Q: What does r2SCAN meta-GGA give for Pca2₁ ZrO$_2$ with La on 6.25% and Ta on 6.25% of the cation sites (biaxially strained (0%) (001) film, single Zr$_{28}$La$_2$Ta$_2$O$_{64}$ SQS, coherent polarization reversal through the tetragonal structure) (remark: the same calculation in r2SCAN+rVV10 missed its lab check; real films switch at far lower fields)?
A: The intrinsic coercive field from the path's steepest slope (forward) is 9.2 MV/cm and the intrinsic coercive field from the path's steepest slope (backward) is 6.5 MV/cm.